DFT results

Compound & Symmetry & Case & Method & Remark & Electron affinity [eV] & lab value \\
\hline
trigonal KCrS$_2$ (10-10) & P-3m1 & 12.4 Å slab & HSE & - & 2.79 & - \\
rhombohedral In$_2$Ga$_2$N$_3$As (11-20) & R3m & 5.3 Å slab & r²SCAN+D3(BJ)-ATM & - & 4.60 & - \\
SrCaTi2O6 & I-42m & (100) surface, 5.4 Å film & r²SCAN & - & 2.21 & - \\
TiVPtSe6 & Cm & sheet, 1 layer & rVV10 & - & 5.18 & - \\
RbPbTlBr6 & P312 & (11-20) surface, 3.8 Å film & PBEsol+D3(BJ) & - & 4.45 & - \\
hexagonal Na$_2$TaVSe$_4$ (11-20) & P-6m2 & 8.6 Å slab & HISS & - & 4.14 & - \\
rhombohedral AgCl (11-20) & R3m & 8.4 Å slab & HSE & - & 4.42 & AgCl (Fm-3m): electron affinity 3 eV \\
monoclinic K$_3$Sb$_2$ (110) & C2/c & 6.4 Å slab & GGA-PBEsol & - & 1.63 & - \\
monoclinic La$_2$Ti$_2$O$_7$ (110) & C2/m & 5.8 Å slab & r²SCAN+rVV10 & - & 2.12 & - \\
BaNb2O6 & C2/m & (010) surface, 7.8 Å film & r²SCAN & - & 2.32 & - \\
Sn4PtS10 & C2/m & sheet, 2 layers & HSE06+D3(BJ) & - & 4.62 & - \\
rhombohedral La$_2$NiZnO$_6$ (11-20) & R-3 & 8.2 Å slab & GGA-PBEsol & - & 5.64 & - \\
tetragonal In$_4$GaNAs$_4$ (100) & I-4 & 18.2 Å slab & GGA-PBEsol & - & 4.44 & - \\
monoclinic Ba$_2$GeNAs (010) & P2$_1$/m & 10.4 Å slab & optPBE-vdW & - & 2.83 & - \\
trigonal CoPt$_2$O$_6$ (11-20) & P-31m & 10.2 Å slab & HISS & doubtful & 5.69 & - \\
rhombohedral Pb$_2$Cd$_2$SnSe$_5$ (11-20) & R-3m & 8.4 Å slab & r²SCAN & - & 3.64 & - \\
monoclinic ordered MoSe$_{0.5}$S$_{1.5}$ & Pm & 2D slab, 3-layer & mTASK & doubtful & 4.88 & - \\
monoclinic Na$_2$TlAs (010) & P2$_1$/m & 4.5 Å slab & DFT-LDA & - & 1.94 & - \\
MnC2O6 & R-3 & sheet, 4 layers & r²SCAN+rVV10 & - & 5.73 & - \\
trigonal Ca$_3$N$_2$ (11-20) & P-3m1 & 9.6 Å slab & HSE & - & 1.92 & - \\
rhombohedral La$_2$FePdO$_6$ (11-20) & R-3 & 5.6 Å slab & r²SCAN+rVV10 & not the ground state & 5.03 & - \\
trigonal Ca$_2$PbBr$_6$ (10-10) & P-31m & 6.3 Å slab & DFT-LDA & - & 3.20 & - \\
ZnAs2 & P43212 & (100) surface, 8.0 Å film & HISS & - & 4.10 & - \\
orthorhombic GaO (010) & Immm & 9.9 Å slab & r²SCAN & - & 2.96 & - \\